tetragonal ordered W0.625Mo0.375 (P4/mmm)
functional: HSEsol
second-order elastic constant C44: 145.2 GPa
Poisson's ratio from the Hill-averaged bulk and shear moduli: 0.286
longitudinal sound velocity vl (polycrystalline): 5.809 km/s
transverse wave speed cT in a polycrystalline solid: 3.178 km/s
Debye temperature (elastic): 424.1 K

trigonal Hg3Zn3Se5Te (P3m1)
functional: SevenNet-l3i5 (machine-learned potential)
second-order elastic constant C44: 13.37 GPa
Poisson's ratio from the Hill-averaged bulk and shear moduli: 0.349
longitudinal sound velocity vl (polycrystalline): 3.175 km/s
transverse wave speed cT in a polycrystalline solid: 1.528 km/s
Debye temperature (elastic): 168.2 K